Simulation summary

Task: estimate the PBE0-D4//rev-vdW-DF2 result for solid CdCl2 (layered structure, space group R-3m, 1 formula unit per primitive cell) (remark: the same calculation in rev-vdW-DF2 missed its lab check on differences between like compounds; melting and decomposition are ignored).
Answer: log10 of the 25 °C saturation vapor pressure in Pa -16.7, log10 of the 400 °C saturation vapor pressure in Pa 0.1, log10 of the 450 °C saturation vapor pressure in Pa 1.0, log10 of the 500 °C saturation vapor pressure in Pa 1.8 and temperature giving 1 Torr saturation vapor pressure over the solid 795 K

Q: What does r2SCAN-D4//rev-vdW-DF2 give for solid Al(C2H6Se)Cl3 (C2H6Se has SMILES C[Se]C) (molecular crystal, space group Pbcm, 4 formula units per primitive cell) (remark: the same calculation in rev-vdW-DF2 missed its lab check on differences between like compounds; melting and decomposition are ignored; this method overstates metal-organics' vapor pressures, on average over tenfold)?
A: The log10 of the 25 °C saturation vapor pressure in Pa is 1.3, the log10 of the 75 °C saturation vapor pressure in Pa is 3.3, the log10 of the 125 °C saturation vapor pressure in Pa is 4.9 and the temperature giving 1 Torr saturation vapor pressure over the solid is 317 K.

Task: estimate the PBE0-D4//rev-vdW-DF2 result for solid In(CH2tBu)2(acac) (CH2tBu has SMILES CC(C)(C)[CH2-]) (molecular crystal, space group P-1, 2 formula units per primitive cell) (remark: the same calculation in rev-vdW-DF2 missed its lab check on differences between like compounds; melting and decomposition are ignored; this method overstates metal-organics' vapor pressures, on average over tenfold).
Answer: log10 of the 25 °C saturation vapor pressure in Pa 0.6, log10 of the 50 °C saturation vapor pressure in Pa 1.9, log10 of the 100 °C saturation vapor pressure in Pa 4.1, log10 of the 150 °C saturation vapor pressure in Pa 5.8 and temperature giving 1 Torr saturation vapor pressure over the solid 327 K

Task: estimate the r2SCAN+rVV10//rev-vdW-DF2 result for solid CH8BN (SMILES [BH3-][NH2+]C) (Pnma molecular crystal, 4 f.u. per primitive cell) (remark: the same calculation in rev-vdW-DF2 missed its lab check on differences between like compounds; melting and decomposition are ignored).
Answer: log10 of the 25 °C saturation vapor pressure in Pa -1.1, log10 of the 50 °C saturation vapor pressure in Pa 0.1, log10 of the 100 °C saturation vapor pressure in Pa 1.9, log10 of the 150 °C saturation vapor pressure in Pa 3.4 and temperature giving 1 Torr saturation vapor pressure over the solid 379 K

Q: What does r2SCAN-D4//rev-vdW-DF2 give for solid C12H28O4Si (SMILES CC(C)O[Si](OC(C)C)(OC(C)C)OC(C)C) (2 formula units per primitive cell of the I41/a molecular crystal) (remark: the same calculation in rev-vdW-DF2 missed its lab check on differences between like compounds; melting and decomposition are ignored)?
A: The log10 of the 0 °C saturation vapor pressure in Pa is 1.5, the log10 of the 25 °C saturation vapor pressure in Pa is 3.0, the log10 of the 50 °C saturation vapor pressure in Pa is 4.2, the log10 of the 100 °C saturation vapor pressure in Pa is 6.2 and the temperature giving 1 Torr saturation vapor pressure over the solid is 283 K.

Q: What does r2SCAN+rVV10//rev-vdW-DF2 give for Ga(C₄H₁₀O)Cl₃ (solid, SMILES for C₄H₁₀O: CCOCC) (P21/c molecular solid, 4 f.u. in each primitive cell, hypothetical packing borrowed from the analogous aluminum compound) (remark: the same calculation in rev-vdW-DF2 missed its lab check on differences between like compounds; melting and decomposition are ignored)?
A: The log10 of the 25 °C saturation vapor pressure in Pa is -0.3, the log10 of the 75 °C saturation vapor pressure in Pa is 2.0, the log10 of the 125 °C saturation vapor pressure in Pa is 3.7 and the temperature giving 1 Torr saturation vapor pressure over the solid is 351 K.

Task: estimate the PBE0-D4//rev-vdW-DF2 result for solid In(Me)3 (molecular crystal, space group R3) (remark: the same calculation in rev-vdW-DF2 missed its lab check on differences between like compounds; melting and decomposition are ignored; this method overstates metal-organics' vapor pressures, on average over tenfold; a very soft mode may overstate the entropy and pressure).
Answer: log10 of the -75 °C saturation vapor pressure in Pa -1.7, log10 of the -25 °C saturation vapor pressure in Pa 1.6, log10 of the 25 °C saturation vapor pressure in Pa 3.8 and temperature giving 1 Torr saturation vapor pressure over the solid 258 K

Task: estimate the r2SCAN-D4//rev-vdW-DF2 result for solid Cu2(C10H19N2)2 (C10H19N2 has SMILES CC(C)(C)N=C1CCC(C)(C)[N-]1) (molecular crystal, space group P21/c, 2 formula units per primitive cell) (remark: the same calculation in rev-vdW-DF2 missed its lab check on differences between like compounds; melting and decomposition are ignored; this method overstates metal-organics' vapor pressures, on average over tenfold; a very soft mode may overstate the entropy and pressure).
Answer: log10 of the 25 °C saturation vapor pressure in Pa -6.9, log10 of the 200 °C saturation vapor pressure in Pa 2.1, log10 of the 250 °C saturation vapor pressure in Pa 3.6, log10 of the 300 °C saturation vapor pressure in Pa 4.7 and temperature giving 1 Torr saturation vapor pressure over the solid 473 K

Q: What does r2SCAN+rVV10//rev-vdW-DF2 give for solid Sn(PMe3)2Cl4 (2 formula units per primitive cell of the P21/c molecular crystal) (remark: the same calculation in rev-vdW-DF2 missed its lab check on differences between like compounds; melting and decomposition are ignored; a very soft mode may overstate the entropy and pressure)?
A: The log10 of the 25 °C saturation vapor pressure in Pa is -9.1, the log10 of the 200 °C saturation vapor pressure in Pa is 0.6, the log10 of the 250 °C saturation vapor pressure in Pa is 2.2, the log10 of the 300 °C saturation vapor pressure in Pa is 3.5 and the temperature giving 1 Torr saturation vapor pressure over the solid is 520 K.

Q: What does r2SCAN+rVV10//rev-vdW-DF2 give for solid Dy(iPr-guan)3 (2 formula units per primitive cell of the P1̄ molecular crystal) (remark: the same calculation in rev-vdW-DF2 missed its lab check on differences between like compounds; melting and decomposition are ignored)?
A: The log10 of the 25 °C saturation vapor pressure in Pa is -8.8, the log10 of the 150 °C saturation vapor pressure in Pa is -0.7, the log10 of the 200 °C saturation vapor pressure in Pa is 1.3, the log10 of the 250 °C saturation vapor pressure in Pa is 2.9 and the temperature giving 1 Torr saturation vapor pressure over the solid is 498 K.

Q: What does rev-vdW-DF2 give for solid Cu(C4H2Cl6N3)2 (C4H2Cl6N3 has SMILES N=C(N=C([NH-])C(Cl)(Cl)Cl)C(Cl)(Cl)Cl) (molecular solid, space group: P1̄, formula units per primitive cell: 1) (remark: this method missed its lab check on differences between like compounds; melting and decomposition are ignored; this method overstates metal-organics' vapor pressures, on average over tenfold; a very soft mode may overstate the entropy and pressure; this functional's sublimation energies depend on the pseudopotentials)?
A: The log10 of the 25 °C saturation vapor pressure in Pa is -10.7, the log10 of the 200 °C saturation vapor pressure in Pa is 0.3, the log10 of the 250 °C saturation vapor pressure in Pa is 2.1, the log10 of the 300 °C saturation vapor pressure in Pa is 3.6 and the temperature giving 1 Torr saturation vapor pressure over the solid is 524 K.

Q: What does rev-vdW-DF2 give for solid Ti2(OiPr)6Cl2 (molecular crystal, space group P43212, 4 formula units per primitive cell) (remark: this method missed its lab check on differences between like compounds; melting and decomposition are ignored; this method overstates metal-organics' vapor pressures, on average over tenfold; a very soft mode may overstate the entropy and pressure; this functional's sublimation energies depend on the pseudopotentials)?
A: The log10 of the 0 °C saturation vapor pressure in Pa is -1.5, the log10 of the 25 °C saturation vapor pressure in Pa is 0.3, the log10 of the 50 °C saturation vapor pressure in Pa is 1.8, the log10 of the 100 °C saturation vapor pressure in Pa is 4.1 and the temperature giving 1 Torr saturation vapor pressure over the solid is 330 K.

Q: What does r2SCAN-D4//rev-vdW-DF2 give for solid Sn(C10H18P2) (C10H18P2 has SMILES CC(C)(C)C1=PC(C(C)(C)C)=P1) (2 formula units per primitive cell of the C2/c molecular crystal) (remark: the same calculation in rev-vdW-DF2 missed its lab check on differences between like compounds; melting and decomposition are ignored; this method overstates metal-organics' vapor pressures, on average over tenfold)?
A: The log10 of the 25 °C saturation vapor pressure in Pa is 0.0, the log10 of the 75 °C saturation vapor pressure in Pa is 2.3, the log10 of the 125 °C saturation vapor pressure in Pa is 3.9, the log10 of the 175 °C saturation vapor pressure in Pa is 5.2 and the temperature giving 1 Torr saturation vapor pressure over the solid is 345 K.

Task: estimate the rev-vdW-DF2 result for solid Co(C6H12N3S2)3 (C6H12N3S2 has SMILES CN(C)C(=S)N=C([S-])N(C)C) (molecular crystal, space group Pca21, 4 formula units per primitive cell) (remark: this method missed its lab check on differences between like compounds; melting and decomposition are ignored; this method overstates metal-organics' vapor pressures, on average over tenfold; a very soft mode may overstate the entropy and pressure; this functional's sublimation energies depend on the pseudopotentials).
Answer: log10 of the 25 °C saturation vapor pressure in Pa -19.0, log10 of the 300 °C saturation vapor pressure in Pa 0.3, log10 of the 350 °C saturation vapor pressure in Pa 1.9, log10 of the 400 °C saturation vapor pressure in Pa 3.3 and temperature giving 1 Torr saturation vapor pressure over the solid 630 K

Q: What does rev-vdW-DF2 give for solid Ni(C12H28NP2Se)2 (C12H28NP2Se has SMILES CC(C)P(N=P([Se-])(C(C)C)C(C)C)C(C)C) (molecular crystal, space group P21/c, 2 formula units per primitive cell) (remark: this method missed its lab check on differences between like compounds; melting and decomposition are ignored; this method overstates metal-organics' vapor pressures, on average over tenfold; this functional's sublimation energies depend on the pseudopotentials)?
A: The log10 of the 25 °C saturation vapor pressure in Pa is -15.0, the log10 of the 275 °C saturation vapor pressure in Pa is 0.8, the log10 of the 325 °C saturation vapor pressure in Pa is 2.3, the log10 of the 375 °C saturation vapor pressure in Pa is 3.6 and the temperature giving 1 Torr saturation vapor pressure over the solid is 592 K.

Q: What does rev-vdW-DF2 give for solid Zn(C9H16NO2)2 (C9H16NO2 has SMILES COCCCN=C(C)C=C(C)[O-]) (2 formula units per primitive cell of the P2/c molecular crystal) (remark: this method missed its lab check on differences between like compounds; melting and decomposition are ignored; this method overstates metal-organics' vapor pressures, on average over tenfold; a very soft mode may overstate the entropy and pressure; this functional's sublimation energies depend on the pseudopotentials)?
A: The log10 of the 25 °C saturation vapor pressure in Pa is -7.0, the log10 of the 125 °C saturation vapor pressure in Pa is 0.3, the log10 of the 175 °C saturation vapor pressure in Pa is 2.6, the log10 of the 225 °C saturation vapor pressure in Pa is 4.5 and the temperature giving 1 Torr saturation vapor pressure over the solid is 436 K.

Q: What does PBE0-D4//rev-vdW-DF2 give for the solid phase of Mg(C₅H₅)₂ (P21/c molecular solid, 2 f.u. in each primitive cell, hypothetical packing borrowed from the analogous iron compound) (remark: the same calculation in rev-vdW-DF2 missed its lab check on differences between like compounds; melting and decomposition are ignored; this method overstates metal-organics' vapor pressures, on average over tenfold; a very soft mode may overstate the entropy and pressure)?
A: The log10 of the 0 °C saturation vapor pressure in Pa is 1.6, the log10 of the 25 °C saturation vapor pressure in Pa is 2.7, the log10 of the 50 °C saturation vapor pressure in Pa is 3.6, the log10 of the 100 °C saturation vapor pressure in Pa is 5.0 and the temperature giving 1 Torr saturation vapor pressure over the solid is 284 K.

Task: estimate the PBE0-D4//rev-vdW-DF2 result for solid Ta(C9H20N3)(NMe2)4 (C9H20N3 has SMILES CCN=C([N-]C(C)(C)C)N(C)C) (molecular crystal, space group P21/c, 4 formula units per primitive cell) (remark: the same calculation in rev-vdW-DF2 missed its lab check on differences between like compounds; melting and decomposition are ignored; this method overstates metal-organics' vapor pressures, on average over tenfold).
Answer: log10 of the 25 °C saturation vapor pressure in Pa -0.1, log10 of the 125 °C saturation vapor pressure in Pa 4.1, log10 of the 175 °C saturation vapor pressure in Pa 5.5, log10 of the 225 °C saturation vapor pressure in Pa 6.6 and temperature giving 1 Torr saturation vapor pressure over the solid 343 K

Task: estimate the r2SCAN+rVV10//rev-vdW-DF2 result for solid Mn(CO)4(NO) (molecular crystal, space group C2/c, 2 formula units per primitive cell) (remark: the same calculation in rev-vdW-DF2 missed its lab check on differences between like compounds; melting and decomposition are ignored; the crystal's bond lengths may be wrong, to judge by measurements).
Answer: log10 of the -125 °C saturation vapor pressure in Pa -6.9, log10 of the -75 °C saturation vapor pressure in Pa -1.3, log10 of the -25 °C saturation vapor pressure in Pa 2.0, log10 of the 25 °C saturation vapor pressure in Pa 4.2 and temperature giving 1 Torr saturation vapor pressure over the solid 250 K

Task: estimate the PBE0-D4//rev-vdW-DF2 result for solid Sc(iPr-guan)3 (2 formula units per primitive cell of the P1̄ molecular crystal) (remark: the same calculation in rev-vdW-DF2 missed its lab check on differences between like compounds; melting and decomposition are ignored; this method overstates metal-organics' vapor pressures, on average over tenfold).
Answer: log10 of the 25 °C saturation vapor pressure in Pa -2.8, log10 of the 175 °C saturation vapor pressure in Pa 4.1, log10 of the 225 °C saturation vapor pressure in Pa 5.4, log10 of the 275 °C saturation vapor pressure in Pa 6.5 and temperature giving 1 Torr saturation vapor pressure over the solid 392 K

Q: What does r2SCAN+rVV10//rev-vdW-DF2 give for the solid phase of TiBr₄ (molecular crystal, space group Pa-3, 8 formula units per primitive cell) (remark: the same calculation in rev-vdW-DF2 missed its lab check on differences between like compounds; melting and decomposition are ignored)?
A: The log10 of the -50 °C saturation vapor pressure in Pa is -0.2, the log10 of the 0 °C saturation vapor pressure in Pa is 2.3, the log10 of the 25 °C saturation vapor pressure in Pa is 3.2, the log10 of the 50 °C saturation vapor pressure in Pa is 4.0 and the temperature giving 1 Torr saturation vapor pressure over the solid is 269 K.

Task: estimate the r2SCAN+rVV10//rev-vdW-DF2 result for solid Al2(NEt2)2(tBu)2Cl2 (molecular crystal, P1̄, Z = 1 per primitive cell, hypothetical packing taken from the Ga analogue) (remark: the same calculation in rev-vdW-DF2 missed its lab check on differences between like compounds; melting and decomposition are ignored).
Answer: log10 of the 25 °C saturation vapor pressure in Pa -6.9, log10 of the 150 °C saturation vapor pressure in Pa 0.2, log10 of the 200 °C saturation vapor pressure in Pa 2.0, log10 of the 250 °C saturation vapor pressure in Pa 3.4 and temperature giving 1 Torr saturation vapor pressure over the solid 479 K

Q: What does PBE0-D4//rev-vdW-DF2 give for solid CdI2 (layered structure, space group P-3m1, 1 formula unit per primitive cell) (remark: the same calculation in rev-vdW-DF2 missed its lab check on differences between like compounds; melting and decomposition are ignored)?
A: The log10 of the 25 °C saturation vapor pressure in Pa is -14.0, the log10 of the 300 °C saturation vapor pressure in Pa is -0.9, the log10 of the 350 °C saturation vapor pressure in Pa is 0.3, the log10 of the 400 °C saturation vapor pressure in Pa is 1.2 and the temperature giving 1 Torr saturation vapor pressure over the solid is 728 K.

Task: estimate the rev-vdW-DF2 result for solid Al2(NiPr2)2H4 (molecular crystal, space group C2/c, 2 formula units per primitive cell) (remark: this method missed its lab check on differences between like compounds; melting and decomposition are ignored; this method overstates metal-organics' vapor pressures, on average over tenfold; a very soft mode may overstate the entropy and pressure; this functional's sublimation energies depend on the pseudopotentials).
Answer: log10 of the 25 °C saturation vapor pressure in Pa -4.7, log10 of the 125 °C saturation vapor pressure in Pa 0.6, log10 of the 175 °C saturation vapor pressure in Pa 2.3, log10 of the 225 °C saturation vapor pressure in Pa 3.7 and temperature giving 1 Torr saturation vapor pressure over the solid 443 K

Task: estimate the rev-vdW-DF2 result for solid ZnCl2 (framework structure, space group Pna21, 4 formula units per primitive cell) (remark: this method missed its lab check on differences between like compounds; melting and decomposition are ignored; this functional's sublimation energies depend on the pseudopotentials).
Answer: log10 of the 25 °C saturation vapor pressure in Pa -8.6, log10 of the 250 °C saturation vapor pressure in Pa 0.9, log10 of the 300 °C saturation vapor pressure in Pa 2.0, log10 of the 350 °C saturation vapor pressure in Pa 2.9 and temperature giving 1 Torr saturation vapor pressure over the solid 582 K

Task: estimate the PBE0-D4//rev-vdW-DF2 result for solid In2(tmeda)(Me)6 (P21/c molecular solid, 2 f.u. in each primitive cell, hypothetical packing borrowed from the analogous gallium compound) (remark: the same calculation in rev-vdW-DF2 missed its lab check on differences between like compounds; melting and decomposition are ignored; this method overstates metal-organics' vapor pressures, on average over tenfold; the real compound may be bridged, and far less volatile; a very soft mode may overstate the entropy and pressure).
Answer: log10 of the 25 °C saturation vapor pressure in Pa 1.3, log10 of the 75 °C saturation vapor pressure in Pa 3.9, log10 of the 125 °C saturation vapor pressure in Pa 5.8 and temperature giving 1 Torr saturation vapor pressure over the solid 312 K

Q: What does r2SCAN+rVV10//rev-vdW-DF2 give for solid Cu(S2CNMe2)2 (4 formula units per primitive cell of the C2/c molecular crystal) (remark: the same calculation in rev-vdW-DF2 missed its lab check on differences between like compounds; melting and decomposition are ignored; a very soft mode may overstate the entropy and pressure)?
A: The log10 of the 25 °C saturation vapor pressure in Pa is -9.1, the log10 of the 175 °C saturation vapor pressure in Pa is -0.1, the log10 of the 225 °C saturation vapor pressure in Pa is 1.7, the log10 of the 275 °C saturation vapor pressure in Pa is 3.1 and the temperature giving 1 Torr saturation vapor pressure over the solid is 512 K.

Q: What does r2SCAN-D4//rev-vdW-DF2 give for solid Cd2(S2CNEt2)4 (2 formula units per primitive cell of the P21/c molecular crystal) (remark: the same calculation in rev-vdW-DF2 missed its lab check on differences between like compounds; melting and decomposition are ignored; this method overstates metal-organics' vapor pressures, on average over tenfold)?
A: The log10 of the 25 °C saturation vapor pressure in Pa is -8.4, the log10 of the 200 °C saturation vapor pressure in Pa is 1.4, the log10 of the 250 °C saturation vapor pressure in Pa is 3.0, the log10 of the 300 °C saturation vapor pressure in Pa is 4.3 and the temperature giving 1 Torr saturation vapor pressure over the solid is 494 K.

Q: What does r2SCAN+rVV10//rev-vdW-DF2 give for solid Ge2H6S (SMILES [GeH3][S][GeH3]) (molecular crystal, space group Pbcn, 8 formula units per primitive cell, hypothetical packing copied from the Si analogue) (remark: the same calculation in rev-vdW-DF2 missed its lab check on differences between like compounds; melting and decomposition are ignored)?
A: The log10 of the -100 °C saturation vapor pressure in Pa is -2.2, the log10 of the -50 °C saturation vapor pressure in Pa is 1.6, the log10 of the 0 °C saturation vapor pressure in Pa is 3.9, the log10 of the 25 °C saturation vapor pressure in Pa is 4.8 and the temperature giving 1 Torr saturation vapor pressure over the solid is 233 K.

Q: What does rev-vdW-DF2 give for solid Ni(C12H28NP2Te)2 (C12H28NP2Te has SMILES CC(C)P(N=P([Te-])(C(C)C)C(C)C)C(C)C) (molecular crystal, space group P-1, 1 formula unit per primitive cell) (remark: this method missed its lab check on differences between like compounds; melting and decomposition are ignored; this method overstates metal-organics' vapor pressures, on average over tenfold; this functional's sublimation energies depend on the pseudopotentials)?
A: The log10 of the 25 °C saturation vapor pressure in Pa is -13.8, the log10 of the 225 °C saturation vapor pressure in Pa is 0.1, the log10 of the 275 °C saturation vapor pressure in Pa is 1.9, the log10 of the 325 °C saturation vapor pressure in Pa is 3.5 and the temperature giving 1 Torr saturation vapor pressure over the solid is 554 K.

Task: estimate the r2SCAN+rVV10//rev-vdW-DF2 result for solid Y2(C4H14NSi2)6 (C4H14NSi2 has SMILES C[SiH](C)[N-][SiH](C)C) (molecular crystal, space group P-1, 2 formula units per primitive cell) (remark: the same calculation in rev-vdW-DF2 missed its lab check on differences between like compounds; melting and decomposition are ignored).
Answer: log10 of the 25 °C saturation vapor pressure in Pa -6.4, log10 of the 100 °C saturation vapor pressure in Pa -0.6, log10 of the 150 °C saturation vapor pressure in Pa 2.1, log10 of the 200 °C saturation vapor pressure in Pa 4.3 and temperature giving 1 Torr saturation vapor pressure over the solid 423 K

Q: What does rev-vdW-DF2 give for solid Al2(C2H7N2)2(Me)4 (C2H7N2 has SMILES CN(C)[NH-]) (molecular crystal, space group P-1, 1 formula unit per primitive cell, hypothetical packing copied from the Ga analogue) (remark: this method missed its lab check on differences between like compounds; melting and decomposition are ignored; this method overstates metal-organics' vapor pressures, on average over tenfold; a very soft mode may overstate the entropy and pressure; this functional's sublimation energies depend on the pseudopotentials)?
A: The log10 of the 25 °C saturation vapor pressure in Pa is -0.2, the log10 of the 75 °C saturation vapor pressure in Pa is 2.3, the log10 of the 125 °C saturation vapor pressure in Pa is 4.2 and the temperature giving 1 Torr saturation vapor pressure over the solid is 343 K.